{"compound": "epitaxial Rh strained to the in-plane lattice of Pd(100)", "method": "RPBE", "remark": "the same calculation in r2SCAN+rVV10 missed its lab check on wetting; the program warned about an electronic state; the slab's magnetism may be an artefact", "wetting energy per atom for monolayer 1 (relative to unstrained bulk metal, negative if wetting is favorable) [eV]": 0.59, "excess surface energy of the monolayer-covered substrate over the bare substrate, bulk-metal reference [J/m2]": 1.19, "Eb per atom at 1 ML vs. free atoms (positive = bound) [eV]": 4.40}
{"compound": "wurtzite OZn", "system": "Zn vacancy (V_{Zn}), net spin 3 μB at charge +1 and 2 μB at charge 0", "method": "r2SCAN", "remark": "one charge would lose its carrier to a band; depends on the cell's size", "mass-weighted lattice relaxation ΔQ between the +1 and 0 charge states [amu^½ Å]": 0.52, "largest shift in atomic position between the relaxed +1 and 0 charge states [Å]": 0.03}
{"compound": "V_O near the a-Al2O3/a-In3GaZn2O8 interface", "system": "5.4 Å into the amorphous In3GaZn2O8 from interface 1, at a site bonded to 3 In + 1 Zn", "method": "HISS", "remark": "one site in one model; the glass itself may hold the carrier; a nearby site is lower; a lower state of another sort isn't counted; not converged with the cell's size; a lower structure may be missing; the same calculation in HSE06 missed its lab check", "(+2/0) charge transition level above the VBM of amorphous In3GaZn2O8 [eV]": 2.97}
{"compound": "Ir on Pt's site beside a vacancy of S in free-standing monolayer 1T-PtS2", "method": "HSE06", "remark": "a hybrid suits the metal reservoir poorly; not checked against measurements", "formation energy when neutral (from fcc Ir, fcc Pt and α-S) [eV]": 2.33}
{"compound": "HCl adsorbed on diamond(100)-(2×1), with one H on each dimer atom", "system": "coverage 0.99 per nm², intact", "method": "ωB97M-V//r2SCAN+rVV10", "remark": "not checked against measurements", "adsorption energy, negative when adsorption is favourable [eV]": -0.17}
{"compound": "polar orthorhombic (Pca21) ZrO2 with Ca on 3.12% of the cation sites and compensating vacancies on 1.56% of the O sites", "system": "clamped to the polar phase's (111) plane at +3% biaxial strain, in its own lowest orientation, one quasi-random Zr31CaO63 cell", "method": "r2SCAN+rVV10", "effective CN of Ca": 5.9, "average bond length of Ca [Å]": 2.325, "effective CN of Zr": 6.4, "average bond length of Zr [Å]": 2.149, "effective CN of O": 3.3, "average bond length of O [Å]": 2.153}
{"compound": "a Si vacancy near the interface of pseudomorphic Si0.5Ge0.5 on Si(001)", "system": "3.4 Å into the Si from interface 1, at a site bonded to 4 Si", "method": "HSE06", "remark": "one site in one model; one charge is only metastable; this method missed its lab check", "energy of the +2/+1 transition level relative to the valence-band edge of Si0.5Ge0.5 [eV]": -0.41, "Ec − E(+2/+1), Si0.5Ge0.5 [eV]": 1.14, "(+2/+1) charge transition level above the Si VBM [eV]": 0.10, "EC − Et (+2/+1, Si) [eV]": 1.02, "energy of the +1/0 transition level relative to the valence-band edge of Si0.5Ge0.5 [eV]": -0.31, "Ec − E(+1/0), Si0.5Ge0.5 [eV]": 1.05}
{"compound": "gas-phase addition of BH3 to MoO2Br2 to form MoH(O)(BH2O)Br2", "method": "r2SCAN-D4//ωB97X-D3(BJ)", "remark": "not checked against measurements", "enthalpy of the singlet transition state for step 2 of 2 relative to the separated reactants at 298 K [kJ mol⁻¹]": -59.0}